Calculated properties

[PBE+D3(BJ)] Se (P3121), +1.5% uniaxial strain along [0001] (remark: doubtful: the k-points may have missed a band edge, or a crossing of bands): directionally averaged hole effective mass (harmonic mean) = 0.230 m₀ [experiment: unstrained Se (trigonal, P3121): hole mass = 1.4 m_e (density-of-states)]
[r²SCAN+D3(BJ)-ATM] MgAlInO4 (R3m), +3% shear, axes [11-20] and [0001] (remark: doubtful): directionally averaged hole effective mass (harmonic mean) = 2.286 m₀
[PBEsol+SOC] CsKMgSe2 (P-4m2) (remark: doubtful): directionally averaged hole effective mass (harmonic mean) = 1.300 m₀
[SCAN] HfGeO4 (R-3m) (remark: doubtful): directionally averaged hole effective mass (harmonic mean) = 2.349 m₀